First-principles data

HSE06 hybrid DFT predicts that oxygen interstitial near the heterointerface of an amorphous Al2O3 film on amorphous InGaZn4O7 (a-InGaZn4O7 side, 5.7 Å from interface 1, nearest neighbors 1 Ga and 2 Zn (q = +1), 3 Ga (q = -2)) (remark: one site in one model; the defect moves or rebonds away from this site; this method missed its lab check) has a trap energy E_T − E_V for the +1/0 transition, with respect to the a-InGaZn4O7 valence band of 1.12 eV, a (+1/0) charge transition level below the CBM of amorphous InGaZn4O7 of 1.35 eV, a trap energy E_T − E_V for the +1/0 transition, with respect to the a-Al2O3 valence band of 0.90 eV and a (+1/0) charge transition level below the CBM of amorphous Al2O3 of 4.54 eV. TASK predicts that oxygen vacancy with incorporated nitrogen near the interface between amorphous HfO2 and the amorphous InGaZn4O7 beneath it (2.7 Å from interface 1 on the amorphous InGaZn4O7 side) (remark: one site in one model; a metastable level in HSE06; the glass itself may hold the carrier; the defect moves or rebonds away from this site; includes a wider rearrangement of the stack; an unsure charge correction; its depth differs with its charge; the same calculation in HSE06 missed its lab check) has a trap energy E_T − E_V for the +4/+3 transition, with respect to the a-InGaZn4O7 valence band of 1.35 eV and a trap energy E_T − E_V for the +3/+2 transition, with respect to the a-InGaZn4O7 valence band of 1.35 eV.